Task: estimate the HSE06 + SOC result for electrons as charge carriers in trigonal F<sub>6</sub>GeZn<sub>2</sub> [P-31m, trigonal].
Answer: Seebeck coefficient at 600 K and a carrier concentration of 1e+18 cm⁻³ -528 μV/K, Seebeck coefficient at 600 K and a carrier concentration of 1e+19 cm⁻³ -331 μV/K, Seebeck coefficient at 600 K and a carrier concentration of 1e+20 cm⁻³ -151 μV/K and Seebeck coefficient at 600 K and a carrier concentration of 1e+21 cm⁻³ -49 μV/K

Q: What does r²SCAN + SOC give for electrons in RbBe2(BO3)F2 [R32]?
A: The Seebeck coefficient at 600 K and a carrier concentration of 1e+18 cm⁻³ is -507 μV/K, the Seebeck coefficient at 600 K and a carrier concentration of 1e+19 cm⁻³ is -311 μV/K and the Seebeck coefficient at 600 K and a carrier concentration of 1e+20 cm⁻³ is -134 μV/K.

Task: estimate the r²SCAN + SOC result for hole carriers in cubic K<sub>2</sub>Pt [Fm-3m, cubic] (remark: The undoped crystal's own electrons and holes change the coefficient by 10 μV/K or more up to 10¹⁸ per cm³ at 600 K and up to 10²⁰ at 900 K, and the second set's often at heavier doping and lower temperature too. Those values, of which some even have their sign reversed, hang on the gap, and on giving electrons and holes the same relaxation time. HSE06 gives these bands a gap of 1.79 eV; The holes are so heavy that they may hop rather than move in bands, which the calculation assumes).
Answer: Seebeck coefficient at 600 K and a carrier concentration of 1e+18 cm⁻³ 857 μV/K, Seebeck coefficient at 600 K and a carrier concentration of 1e+19 cm⁻³ 699 μV/K, Seebeck coefficient at 600 K and a carrier concentration of 1e+20 cm⁻³ 501 μV/K and Seebeck coefficient at 600 K and a carrier concentration of 1e+21 cm⁻³ 302 μV/K

Q: What does HSE06 + SOC give for holes in AgBO2 [C2/c]?
A: The Seebeck coefficient at 600 K and a carrier concentration of 1e+18 cm⁻³ is 743 μV/K, the Seebeck coefficient at 600 K and a carrier concentration of 1e+19 cm⁻³ is 545 μV/K, the Seebeck coefficient at 600 K and a carrier concentration of 1e+20 cm⁻³ is 349 μV/K and the Seebeck coefficient at 600 K and a carrier concentration of 1e+21 cm⁻³ is 168 μV/K.

Q: What does r²SCAN + SOC give for hole carriers in rhombohedral CsH<sub>3</sub>Mg [R-3m, rhombohedral]?
A: The Seebeck coefficient at 600 K and a carrier concentration of 1e+18 cm⁻³ is 731 μV/K, the Seebeck coefficient at 600 K and a carrier concentration of 1e+19 cm⁻³ is 532 μV/K, the Seebeck coefficient at 600 K and a carrier concentration of 1e+20 cm⁻³ is 335 μV/K and the Seebeck coefficient at 600 K and a carrier concentration of 1e+21 cm⁻³ is 147 μV/K.

Task: estimate the r²SCAN + SOC result for hole carriers in β-lithium sulphate [P2<sub>1</sub>/c, monoclinic] (remark: The holes are so heavy that they may hop rather than move in bands, which the calculation assumes).
Answer: Seebeck coefficient at 600 K and a carrier concentration of 1e+18 cm⁻³ 881 μV/K, Seebeck coefficient at 600 K and a carrier concentration of 1e+19 cm⁻³ 683 μV/K, Seebeck coefficient at 600 K and a carrier concentration of 1e+20 cm⁻³ 485 μV/K and Seebeck coefficient at 600 K and a carrier concentration of 1e+21 cm⁻³ 287 μV/K

Q: What does HSE06 + SOC give for hole carriers in trigonal AgS<sub>2</sub>Y [P3m1, trigonal]?
A: The Seebeck coefficient at 600 K and a carrier concentration of 1e+18 cm⁻³ is 710 μV/K, the Seebeck coefficient at 600 K and a carrier concentration of 1e+19 cm⁻³ is 512 μV/K, the Seebeck coefficient at 600 K and a carrier concentration of 1e+20 cm⁻³ is 315 μV/K and the Seebeck coefficient at 600 K and a carrier concentration of 1e+21 cm⁻³ is 130 μV/K.

Task: estimate the HSE06 + SOC result for holes in KPd2O3 [R-3m].
Answer: Seebeck coefficient at 600 K and a carrier concentration of 1e+18 cm⁻³ 670 μV/K, Seebeck coefficient at 600 K and a carrier concentration of 1e+19 cm⁻³ 471 μV/K, Seebeck coefficient at 600 K and a carrier concentration of 1e+20 cm⁻³ 276 μV/K and Seebeck coefficient at 600 K and a carrier concentration of 1e+21 cm⁻³ 114 μV/K

Q: What does r²SCAN + SOC give for hole carriers in MoSi2-type Al<sub>2</sub>Os (remark: The undoped crystal's own electrons and holes change the coefficient by 10 μV/K or more up to 10¹⁸ per cm³ at 600 K and up to 10¹⁹ at 900 K, and the second set's often at heavier doping and lower temperature too. Those values hang on the gap, and on giving electrons and holes the same relaxation time. HSE06 gives these bands a gap of 1.05 eV)?
A: The Seebeck coefficient at 600 K and a carrier concentration of 1e+18 cm⁻³ is 427 μV/K, the Seebeck coefficient at 600 K and a carrier concentration of 1e+19 cm⁻³ is 345 μV/K, the Seebeck coefficient at 600 K and a carrier concentration of 1e+20 cm⁻³ is 168 μV/K and the Seebeck coefficient at 600 K and a carrier concentration of 1e+21 cm⁻³ is 81 μV/K.

Q: What does r²SCAN + SOC give for electrons in SrAl2SiO3N2 [P212121]?
A: The Seebeck coefficient at 600 K and a carrier concentration of 1e+18 cm⁻³ is -464 μV/K, the Seebeck coefficient at 600 K and a carrier concentration of 1e+19 cm⁻³ is -270 μV/K and the Seebeck coefficient at 600 K and a carrier concentration of 1e+20 cm⁻³ is -105 μV/K.

Task: estimate the HSE06 + SOC result for holes in BaMgSnSb2 [Cmc21].
Answer: Seebeck coefficient at 600 K and a carrier concentration of 1e+18 cm⁻³ -8 μV/K, Seebeck coefficient at 600 K and a carrier concentration of 1e+19 cm⁻³ -8 μV/K, Seebeck coefficient at 600 K and a carrier concentration of 1e+20 cm⁻³ -5 μV/K and Seebeck coefficient at 600 K and a carrier concentration of 1e+21 cm⁻³ 18 μV/K

Task: estimate the HSE06 + SOC result for electrons as charge carriers in orthorhombic lanthanum oxynitrate [Pcca, orthorhombic] (remark: The electrons are so heavy that they may hop rather than move in bands, which the calculation assumes).
Answer: Seebeck coefficient at 600 K and a carrier concentration of 1e+18 cm⁻³ -817 μV/K, Seebeck coefficient at 600 K and a carrier concentration of 1e+19 cm⁻³ -619 μV/K, Seebeck coefficient at 600 K and a carrier concentration of 1e+20 cm⁻³ -420 μV/K and Seebeck coefficient at 600 K and a carrier concentration of 1e+21 cm⁻³ -221 μV/K